Q: What does r2SCAN give for Ac2Ge2O7 (space group P212121, No. 19) (temperature: 300)?
A: The c-axis phonon thermal conductivity κph at T = 300 K (Boltzmann transport equation, r²SCAN meta-GGA) is 1.26 W/mK.